DFT results

crystal & symmetry & system & functional & remark & result \\
\hline
monoclinic ordered Cd$_{0.4}$Zn$_{0.6}$Te & No. 8 & Cd-site Ga (Ga$_\text{Cd}$) (site 2 of 2), 1 out of 6 & r2SCAN & - & total magnetic moment per cell 0.926 μ_B; largest single-site spin moment (m$_{max}$) 0.219 μ_B \\
monoclinic Ag$_2$SiS$_3$ & No. 14 & Ag-site Pt (Pt$_\text{Ag}$) (4-fold site), 12.5% Pt-doped & AM05 & - & total magnetic moment per cell 1.001 μ_B; largest single-site spin moment (m$_{max}$) 0.393 μ_B \\
orthorhombic Sr$_2$ZnO$_3$ & No. 71 & O-site N (N$_\text{O}$) (next to 1 Zn), 1 out of 15 & PBEsol & - & total magnetic moment per cell 1 μ_B; largest single-site spin moment (m$_{max}$) 0.499 μ_B \\
orthorhombic ordered MgS$_{0.25}$Te$_{0.75}$ & No. 31 & Mg-site Ga (Ga$_\text{Mg}$) (site 3 of 3), 1 out of 16 & r²SCAN+D3(BJ)-ATM & - & total magnetic moment per cell 1 μ_B; largest single-site spin moment (m$_{max}$) 0.242 μ_B \\
rock-salt ScN & - & Sc-site Ru (Ru$_\text{Sc}$), 1 out of 16 & r²SCAN+D3(BJ) & - & total magnetic moment per cell 1 μ_B; largest single-site spin moment (m$_{max}$) 0.613 μ_B \\
orthorhombic Ga$_2$GeO$_5$ & No. 58 & Ga-site Cd (Cd$_\text{Ga}$) (6-fold site), 1 out of 8 & r2SCAN & doubtful & total magnetic moment per cell 0.500 μ_B; largest single-site spin moment (m$_{max}$) 0.131 μ_B \\
1T-VSe$_2$ & - & vanadium-site Cd (Cd$_\text{V}$), 1 out of 9 & r²SCAN+D3(BJ) & doubtful & total magnetic moment per cell 7.834 μ_B \\
rhombohedral PbAl$_2$ZrO$_6$ & No. 146 & neutral antisite Zr on the Pb sublattice (Zr$_\text{Pb}$), 70 atoms/cell & TASK & - & total magnetic moment per cell 1.991 μ_B; largest single-site spin moment (m$_{max}$) 0.815 μ_B \\
B3 AlP & - & Al-site Te (Te$_\text{Al}$), 6.25% Te-doped & SCAN & doubtful: the moment doesn't fit the electron count, so bands are partly filled on this k-mesh & total magnetic moment per cell 0.538 μ_B; largest single-site spin moment (m$_{max}$) 0.092 μ_B \\
In3Al3P2As4 & P3m1 & Ge substituting for P (next to 4 Al), 1 in 6 & LDA & doubtful: the moment doesn't fit the electron count, so bands are partly filled on this k-mesh & total magnetic moment per cell 0.520 μ_B; largest single-site spin moment (m$_{max}$) 0.060 μ_B \\
monoclinic Mg$_2$Pb$_5$S$_7$ & No. 12 & S-site Sb (Sb$_\text{S}$) (site 1 of 4), 1 out of 21 & TASK & doubtful: the moment doesn't fit the electron count, so bands are partly filled on this k-mesh & total magnetic moment per cell 0.798 μ_B; largest single-site spin moment (m$_{max}$) 0.133 μ_B \\
tetragonal BaCu$_2$O$_4$ & No. 88 & O-site Cl (Cl$_\text{O}$), 1 out of 16 & r2SCAN & - & total magnetic moment per cell 1 μ_B; largest single-site spin moment (m$_{max}$) 0.410 μ_B \\